Task: estimate the r²SCAN result for CaAg7F12 (space group Immm).
Answer: Ag 4d electron count per atom (filled states) 9.7, band center ε_4d − E_F of occupied Ag states -2.21 eV, F 2p electron count per atom (filled states) 5.7 and band center ε_2p − E_F of occupied F states -4.28 eV

Q: What does r²SCAN give for Al3 Mn1 Rh2 Ti3 (space group No. 189)?
A: The Al 3p electron count per atom (filled states) is 2.4 and the band center ε_3p − E_F of occupied Al states is -3.32 eV.

Task: estimate the r²SCAN result for Co4 Mo1 Ta1 (space group No. 216).
Answer: Ta 5d electron count per atom (filled states) 4.1, band center ε_5d − E_F of occupied Ta states -2.65 eV, Mo 4d electron count per atom (filled states) 5.5, band center ε_4d − E_F of occupied Mo states -2.33 eV, Co 3d electron count per atom (filled states) 7.7 and band center ε_3d − E_F of occupied Co states -2.88 eV

Q: What does r²SCAN give for Bi6 O12 U1 (space group No. 148)?
A: The U 5f electron count per atom (filled states) is 2.4, the occupied U 5f band center relative to the valence band maximum is -2.05 eV, the O 2p electron count per atom (filled states) is 4.9 and the occupied O 2p band center relative to the valence band maximum is -2.32 eV.

Task: estimate the r²SCAN result for Y3Cu4Ge2Si2 (space group Immm).
Answer: Y 4d electron count per atom (filled states) 2.3, band center ε_4d − E_F of occupied Y states -2.76 eV, Cu 3d electron count per atom (filled states) 9.7, band center ε_3d − E_F of occupied Cu states -3.42 eV, Ge 4s electron count per atom (filled states) 1.3 and band center ε_4s − E_F of occupied Ge states -8.90 eV

Q: What does r2SCAN+rVV10 give for Br5 Hg1 Li1 Tl2 (space group No. 36)?
A: The Tl 6s electron count per atom (filled states) is 2.0, the occupied Tl 6s band center relative to the valence band maximum is -3.57 eV, the Tl 6p electron count per atom (filled states) is 0.8, the Hg 5d electron count per atom (filled states) is 10, the occupied Hg 5d band center relative to the valence band maximum is -6.17 eV and the Br 4p electron count per atom (filled states) is 5.5.

Task: estimate the r2SCAN+U result for Cl1 Cs1 K2 Mn3 O14 P4 (space group No. 13).
Answer: Cs 5p electron count per atom (filled states) 6.0, occupied Cs 5p band center relative to the valence band maximum -7.37 eV, K 3p electron count per atom (filled states) 6.0, occupied K 3p band center relative to the valence band maximum -11.81 eV, Mn 3d electron count per atom (filled states) 5.2 and occupied Mn 3d band center relative to the valence band maximum -2.10 eV

Task: estimate the r²SCAN result for Al2 In1 Y1 (space group No. 123).
Answer: Al 3p electron count per atom (filled states) 2.0 and band center ε_3p − E_F of occupied Al states -3.23 eV

Task: estimate the r²SCAN result for SrGeTeO6 (space group P-31c).
Answer: Ge 4s electron count per atom (filled states) 0.6, occupied Ge 4s band center relative to the valence band maximum -6.92 eV, Ge 4p electron count per atom (filled states) 0.9, occupied Ge 4p band center relative to the valence band maximum -3.88 eV, Te 5s electron count per atom (filled states) 0.7 and occupied Te 5s band center relative to the valence band maximum -8.97 eV

Task: estimate the r²SCAN result for Au7 Ba2 In1 (space group No. 115).
Answer: Ba 5p electron count per atom (filled states) 6.0, band center ε_5p − E_F of occupied Ba states -13.71 eV, Au 5d electron count per atom (filled states) 9.8, band center ε_5d − E_F of occupied Au states -4.28 eV, In 5s electron count per atom (filled states) 1.6 and band center ε_5s − E_F of occupied In states -5.25 eV

Q: What does r²SCAN give for Cu3 Pd1 Zn4 (space group No. 139)?
A: The Pd 4d electron count per atom (filled states) is 9.6, the band center ε_4d − E_F of occupied Pd states is -3.50 eV, the Cu 3d electron count per atom (filled states) is 9.8, the band center ε_3d − E_F of occupied Cu states is -3.29 eV, the Zn 3d electron count per atom (filled states) is 10 and the band center ε_3d − E_F of occupied Zn states is -7.68 eV.

Task: estimate the r2SCAN+U result for RaFe2F7 (space group P-1).
Answer: Fe 3d electron count per atom (filled states) 5.8, occupied Fe 3d band center relative to the valence band maximum -5.62 eV, F 2p electron count per atom (filled states) 5.7 and occupied F 2p band center relative to the valence band maximum -5.28 eV

Q: What does r²SCAN give for In8Ga (space group I4/mmm)?
A: The In 5s electron count per atom (filled states) is 1.3, the band center ε_5s − E_F of occupied In states is -4.51 eV, the In 5p electron count per atom (filled states) is 1.7, the band center ε_5p − E_F of occupied In states is -3.76 eV, the Ga 4s electron count per atom (filled states) is 1.4 and the band center ε_4s − E_F of occupied Ga states is -4.92 eV.

Task: estimate the r2SCAN+rVV10 result for C₁₆H₁₇BrClNO₂ (space group No. 2).
Answer: C 2p electron count per atom (filled states) 2.8, occupied C 2p band center relative to the valence band maximum -4.58 eV, H 1s electron count per atom (filled states) 0.7, occupied H 1s band center relative to the valence band maximum -5.14 eV, O 2p electron count per atom (filled states) 4.7 and occupied O 2p band center relative to the valence band maximum -3.17 eV

Task: estimate the r²SCAN result for Li3 O4 Ta1 (space group No. 12).
Answer: Ta 5d electron count per atom (filled states) 2.4, occupied Ta 5d band center relative to the valence band maximum -3.85 eV, O 2p electron count per atom (filled states) 5.1 and occupied O 2p band center relative to the valence band maximum -2.14 eV

Task: estimate the r2SCAN+U result for Cr1 Mg1 O7 P2 (space group No. 2).
Answer: Cr 3d electron count per atom (filled states) 4.4, occupied Cr 3d band center relative to the valence band maximum -1.29 eV, P 3p electron count per atom (filled states) 1.0, occupied P 3p band center relative to the valence band maximum -7.31 eV, O 2p electron count per atom (filled states) 4.9 and occupied O 2p band center relative to the valence band maximum -5.13 eV

Q: What does r2SCAN+rVV10 give for O2 Sb2 Sr2 Te3 (space group No. 12)?
A: The Sb 5s electron count per atom (filled states) is 1.7, the occupied Sb 5s band center relative to the valence band maximum is -8.77 eV, the Sb 5p electron count per atom (filled states) is 2.3, the occupied Sb 5p band center relative to the valence band maximum is -4.51 eV, the O 2p electron count per atom (filled states) is 5.2 and the occupied O 2p band center relative to the valence band maximum is -4.32 eV.

Q: What does r²SCAN give for Ba3 In1 La1 O12 W2 (space group No. 160)?
A: The Ba 5p electron count per atom (filled states) is 5.9, the occupied Ba 5p band center relative to the valence band maximum is -10.19 eV, the La 5d electron count per atom (filled states) is 1.1, the occupied La 5d band center relative to the valence band maximum is -2.83 eV, the La 4f electron count per atom (filled states) is 0.2 and the occupied La 4f band center relative to the valence band maximum is -1.79 eV.

Q: What does r²SCAN give for N4 Sc2 Ti1 Zr1 (space group No. 10)?
A: The Sc 3d electron count per atom (filled states) is 1.5, the band center ε_3d − E_F of occupied Sc states is -4.07 eV, the Zr 4d electron count per atom (filled states) is 2.3, the band center ε_4d − E_F of occupied Zr states is -4.61 eV, the Ti 3d electron count per atom (filled states) is 2.4 and the band center ε_3d − E_F of occupied Ti states is -3.68 eV.

Task: estimate the r²SCAN result for Ag4 In4 Mg5 (space group No. 87).
Answer: Ag 4d electron count per atom (filled states) 9.8, band center ε_4d − E_F of occupied Ag states -5.49 eV, In 5s electron count per atom (filled states) 1.6, band center ε_5s − E_F of occupied In states -5.22 eV, In 5p electron count per atom (filled states) 2.5 and band center ε_5p − E_F of occupied In states -2.93 eV

Task: estimate the r²SCAN result for Fe5 Ti6 Zn1 (space group No. 71).
Answer: Ti 3d electron count per atom (filled states) 3.0, band center ε_3d − E_F of occupied Ti states -1.88 eV, Fe 3d electron count per atom (filled states) 6.9, band center ε_3d − E_F of occupied Fe states -1.96 eV, Zn 3d electron count per atom (filled states) 9.9 and band center ε_3d − E_F of occupied Zn states -7.41 eV

Task: estimate the r2SCAN+rVV10 result for Ba2 Cd1 F2 Te2 (space group No. 115).
Answer: Ba 5p electron count per atom (filled states) 6.0, occupied Ba 5p band center relative to the valence band maximum -12.52 eV, Cd 4d electron count per atom (filled states) 10, occupied Cd 4d band center relative to the valence band maximum -8.21 eV, Te 5s electron count per atom (filled states) 1.9 and occupied Te 5s band center relative to the valence band maximum -10.10 eV

Task: estimate the r²SCAN result for Ni6ZnGa5 (space group Cmmm).
Answer: Ni 3d electron count per atom (filled states) 8.9, band center ε_3d − E_F of occupied Ni states -2.13 eV, Zn 3d electron count per atom (filled states) 9.9, band center ε_3d − E_F of occupied Zn states -7.69 eV, Ga 4s electron count per atom (filled states) 1.1 and band center ε_4s − E_F of occupied Ga states -7.82 eV

Task: estimate the r²SCAN result for Au3 Pd12 Pt1 (space group No. 123).
Answer: Pd 4d electron count per atom (filled states) 9.3, band center ε_4d − E_F of occupied Pd states -2.38 eV, Pt 5d electron count per atom (filled states) 8.9, band center ε_5d − E_F of occupied Pt states -2.97 eV, Au 5d electron count per atom (filled states) 9.7 and band center ε_5d − E_F of occupied Au states -3.98 eV

Task: estimate the r²SCAN result for Ga1 In6 Mg2 (space group No. 12).
Answer: Ga 4p electron count per atom (filled states) 2.4 and band center ε_4p − E_F of occupied Ga states -3.07 eV

Task: estimate the r2SCAN+U+rVV10 result for TlCoBr4 (space group P-1).
Answer: Tl 6s electron count per atom (filled states) 1.6, band center ε_6s − E_F of occupied Tl states -4.66 eV, Tl 6p electron count per atom (filled states) 1.1, Co 3d electron count per atom (filled states) 7.3, band center ε_3d − E_F of occupied Co states -4.09 eV and Br 4p electron count per atom (filled states) 5.4

Q: What does r2SCAN+U give for Cd1 Fe1 Np1 O6 (space group No. 102)?
A: The Np 5f electron count per atom (filled states) is 3.5, the occupied Np 5f band center relative to the valence band maximum is -2.30 eV, the O 2p electron count per atom (filled states) is 4.7 and the occupied O 2p band center relative to the valence band maximum is -2.52 eV.

Task: estimate the r2SCAN+rVV10 result for Hg1 O8 Tc2 Y1 (space group No. 164).
Answer: Y 4d electron count per atom (filled states) 1.2, band center ε_4d − E_F of occupied Y states -5.94 eV, Hg 5d electron count per atom (filled states) 10, band center ε_5d − E_F of occupied Hg states -5.64 eV, Tc 4d electron count per atom (filled states) 4.3 and band center ε_4d − E_F of occupied Tc states -7.37 eV

Q: What does r2SCAN+rVV10 give for Ba6 Bi1 I3 Se2 (space group No. 12)?
A: The Se 4p electron count per atom (filled states) is 5.4, the band center ε_4p − E_F of occupied Se states is -3.86 eV, the I 5p electron count per atom (filled states) is 5.7 and the band center ε_5p − E_F of occupied I states is -5.54 eV.

Task: estimate the r²SCAN result for Ag9 Sn1 Zn2 (space group No. 123).
Answer: Sn 5p electron count per atom (filled states) 3.2 and band center ε_5p − E_F of occupied Sn states -3.28 eV

Task: estimate the r²SCAN result for Cu2 Sb2 Sr1 (space group No. 139).
Answer: Cu 3d electron count per atom (filled states) 9.8, band center ε_3d − E_F of occupied Cu states -3.40 eV, Sb 5s electron count per atom (filled states) 1.7, band center ε_5s − E_F of occupied Sb states -10.04 eV, Sb 5p electron count per atom (filled states) 4.2 and band center ε_5p − E_F of occupied Sb states -3.49 eV

Q: What does r²SCAN give for As2 Cs2 O6 Zr1 (space group No. 164)?
A: The Cs 5p electron count per atom (filled states) is 5.9, the occupied Cs 5p band center relative to the valence band maximum is -7.75 eV, the Zr 4d electron count per atom (filled states) is 1.7, the occupied Zr 4d band center relative to the valence band maximum is -3.92 eV, the As 4s electron count per atom (filled states) is 1.2 and the occupied As 4s band center relative to the valence band maximum is -6.84 eV.